First-principles data

compound  space group  theory  min. optical phonon freq. at Γ (imag. as negative) [cm-1]
MgLa2NbO6  R-3  DFT (PBEsol)  41.29
ordered Zr0.8Ti0.2C  I4/mmm  PET-OMat-S (machine-learned potential)  119.6
Li2PdBr6  P-31m  rVV10  47.96
Zr2GaN  R3m  DFT (PBEsol)  110.0